Within transition-state theory on ωB97M-V//r²SCAN+rVV10, the reaction aniline → NHPh* + H* (by N-H scission, opening one of the surface's Si-N bonds) on amorphous Si3N4 with 4.3 NH2 and 4.3 NH per nm² (1.16 nm² cell, gas at 10 Pa) (remark: r2SCAN+rVV10 missed its lab check on sticking probabilities; its edge-sharing tetrahedra may be unusually reactive; one patch of a glass that a learned potential made; the slab has a lower form) is found to have a base-10 logarithm of the reverse rate coefficient in s⁻¹ at 250 °C of -1.1. Within transition-state theory on rev-vdW-DF2//r²SCAN+rVV10, the reaction [C2H3O2]* + HfCp2Cl2 → Cl* + [C2H3O2]Hf(C5H5)2Cl* (HfCp2Cl2 = dichlorobis(cyclopentadienyl)hafnium) at a full inhibitor layer of acetic acid (bound by AcOH + OH* → C2H3O2* + H2O; 6.7 per nm²) on amorphous HfO2 surface with an OH density of 6.7 nm⁻² (surface cell area 1.19 nm², p = 10 Pa) (remark: not checked against measurements; a higher saddle may lie on the way; an unconfirmed saddle; in the adsorbed product the ligand only bridges to the surface; one patch of a glass that a learned potential made; with estimated vibrations) is found to have a base-10 logarithm of the reverse rate coefficient in s⁻¹ at 250 °C of 11.3. The reaction HfCp(NMe2)3 → C11H22HfN3* + H* (by C-H scission; HfCp(NMe2)3 = (cyclopentadienyl)tris(dimethylamido)hafnium) at a full inhibitor layer of ethanol (bound by EtOH → C2H5O* + ½ H2; 5.7 per nm²) on bare (0001) face of ruthenium (surface cell area 1.57 nm², p = 10 Pa) was studied in transition-state theory on r²SCAN+rVV10 (remark: not checked against measurements; a product has no bond to the surface, and might desorb; an unconfirmed saddle; the inhibitors move aside, over an unknown barrier; with estimated vibrations), where its base-10 logarithm of the reverse rate coefficient in s⁻¹ at 250 °C equals 12.2. The reaction Hf(NMe2)4 → C8H23HfN4* + H* (by C-H scission; Hf(NMe2)4 = tetrakis(dimethylamido)hafnium) at a full inhibitor layer of acetylacetone (enol) (bound by Hacac → C5H7O2* + H*; 2.6 per nm²) on clean C54-TiSi2(001) (surface cell area 1.57 nm², p = 10 Pa) was studied in transition-state theory on optB88-vdW//r²SCAN+rVV10 (remark: not checked against measurements; other bonds change too; the slab has a lower form; with estimated vibrations), where its base-10 logarithm of the reverse rate coefficient in s⁻¹ at 250 °C equals -2.0. Within transition-state theory on rev-vdW-DF2//r²SCAN+rVV10, the reaction O-H* + SiHCl3 → O-SiHCl2* + HCl on amorphous Si2N2O with 1.7 NH2, 3.4 OH and 3.4 NH per nm² (1.18 nm² cell, gas at 10 Pa) (remark: this method missed its lab check on sticking probabilities; its edge-sharing tetrahedra may be unusually reactive; one patch of a glass that a learned potential made; the adsorbed by-product has given its proton to another atom; the slab has a lower form) is found to have a base-10 logarithm of the reverse rate coefficient in s⁻¹ at 250 °C of 2.5. Within transition-state theory on rev-vdW-DF2//r²SCAN+rVV10, the reaction Mo(PhEt)2 → C16H19Mo* + H* (by C-H scission; Mo(PhEt)2 = bis(ethylbenzene)molybdenum) at a full inhibitor layer of bis(dimethylamino)dimethylsilane (bound by SiMe2(NMe2)2 → SiC4H12N* + C2H6N*; 1.3 per nm²), less one molecule per cell, on bare W(110) (1.48 nm² cell, gas at 10 Pa) (remark: not checked against measurements; with estimated vibrations) is found to have a base-10 logarithm of the reverse rate coefficient in s⁻¹ at 250 °C of 3.7. The reaction OH* + Hacac → acac* + H2O (Hacac = acetylacetone (enol)) on a-WO3 with 4.1 OH/nm² (W native oxide model) (surface cell area 1.46 nm², p = 10 Pa) was studied in transition-state theory on HSE06-D3(BJ)//r²SCAN+rVV10 (remark: r2SCAN+rVV10 missed its lab check on sticking probabilities; one patch of a glass that a learned potential made; other bonds change too; with estimated vibrations), where its base-10 logarithm of the reverse rate coefficient in s⁻¹ at 250 °C equals 8.7. Within transition-state theory on r²SCAN+rVV10, the reaction MoCl5 → MoCl4* + Cl* at a full inhibitor layer of iodoethane (bound by EtI + H* → C2H5* + HI; 4.5 per nm²), less one molecule per cell, on amorphous Al2O3 surface with an OH density of 7.2 nm⁻² (surface cell area 1.11 nm², p = 10 Pa) (remark: not checked against measurements; a higher saddle may lie on the way; a product has no bond to the surface, and might desorb; a surface atom is drawn up, over an unknown barrier; an unconfirmed saddle; one patch of a glass that a learned potential made; other bonds change too; the slab has a lower form; with estimated vibrations) is found to have a base-10 logarithm of the reverse rate coefficient in s⁻¹ at 400 °C of 1.0. Within transition-state theory on optB88-vdW//r²SCAN+rVV10, the reaction InMe3 → InMe2* + Me* (InMe3 = trimethylindium) at a full inhibitor layer of butanethiol (bound by BuSH → C4H9S* + ½ H2; 5.9 per nm²), less one molecule per cell, on bare (110) face of molybdenum (surface cell area 1.54 nm², p = 10 Pa) (remark: not checked against measurements; from a constrained structure, not a true saddle; other bonds change too; the inhibitors move aside, over an unknown barrier; the top may be a constrained point on the way into the layer; with estimated vibrations) is found to have a base-10 logarithm of the reverse rate coefficient in s⁻¹ at 250 °C of -1.6. The reaction [CH3O]* + Hf(NMe2)4 → NMe2* + [CH3O]Hf(NMe2)3 (Hf(NMe2)4 = tetrakis(dimethylamido)hafnium) at a full inhibitor layer of trimethoxy(propyl)silane (bound by Si(nPr)(OMe)3 → SiC5H13O2* + CH3O*; 1.7 per nm²), less one molecule per cell, on bare TiN(100) (1.78 nm² cell, gas at 10 Pa) was studied in transition-state theory on optB88-vdW//r²SCAN+rVV10 (remark: not checked against measurements; from a constrained structure, not a true saddle; in the adsorbed product the ligand only bridges to the surface; its electronic state is in doubt; the constraint may raise the top; the products lie above the transition state; with estimated vibrations), where its base-10 logarithm of the reverse rate coefficient in s⁻¹ at 250 °C equals 7.6. The reaction Ru(EtCp)2 → C14H17Ru* + H* (by C-H scission; Ru(EtCp)2 = bis(ethylcyclopentadienyl)ruthenium) at a full inhibitor layer of methanethiol (bound by MeSH → CH3S* + ½ H2; 6.1 per nm²) on bare Cu(111) (1.48 nm² cell, gas at 10 Pa) was studied in transition-state theory on optB88-vdW//r²SCAN+rVV10 (remark: not checked against measurements; a surface atom is drawn up, over an unknown barrier; an unconfirmed saddle; with estimated vibrations), where its base-10 logarithm of the reverse rate coefficient in s⁻¹ at 250 °C equals 6.6. The reaction O-H* + Hf(MeCp)2Me2 → O-Hf(MeCp)2Me* + CH4 (Hf(MeCp)2Me2 = dimethylbis(methylcyclopentadienyl)hafnium) at a full inhibitor layer of (dimethylamino)trimethylsilane (bound by SiMe3(NMe2) + H* → SiC3H9* + C2H7N; 2.8 per nm²) on amorphous SiO2 surface with an OH density of 4.1 nm⁻² (surface cell area 1.45 nm², p = 10 Pa) was studied in transition-state theory on ωB97M-V//r²SCAN+rVV10 (remark: not checked against measurements; a spectator ligand has slipped on or left its metal; from a constrained structure, not a true saddle; one patch of a glass that a learned potential made; the slab has a lower form; with estimated vibrations), where its base-10 logarithm of the reverse rate coefficient in s⁻¹ at 250 °C equals 2.6. Within transition-state theory on rev-vdW-DF2//r²SCAN+rVV10, the reaction MoO2Cl2 → MoO2Cl* + Cl* on bare cubic TaN(100), distorted (surface cell area 1.54 nm², p = 10 Pa) (remark: this method missed its lab check on sticking probabilities; a higher saddle may lie on the way; a structure isn't fully relaxed; its electronic state is in doubt; the ideal slab's distortion is peculiar to this cell; the product is barely a minimum; the saddle may be that of another motion) is found to have a base-10 logarithm of the reverse rate coefficient in s⁻¹ at 250 °C of 12.1. The reaction Hf(NO3)4 → HfN4O12* (with its ring open) on bare (0001) face of cobalt (surface cell area 0.84 nm², p = 10 Pa) was studied in transition-state theory on rev-vdW-DF2//r²SCAN+rVV10 (remark: this method missed its lab check on sticking probabilities; a lower path may exist; a lower, reacted state exists), where its base-10 logarithm of the reverse rate coefficient in s⁻¹ at 250 °C equals -6.3 and its base-10 logarithm of the reactive sticking coefficient, 250 °C equals 0.0.